DFT results

## 3R-CaSi2 (R-3m), neutral Si vacancy, under -1.2% of biaxial strain in the (0001) plane, 48-atom cell
DFT (r2SCAN) results
remark: doubtful: the average over energy may be far from the value at the Fermi level itself, and can even change the other way
N(E) within ~0.4 eV of EF: 0.232 states/eV per atom

## tetragonal Ni6CoMn (P4/mmm)
DFT-PBE results
N(E) within ~0.4 eV of EF: 1.170 states/eV per atom
degree of spin polarisation around EF: -50.54 %
largest single-site spin moment (m_max): 3.296 μ_B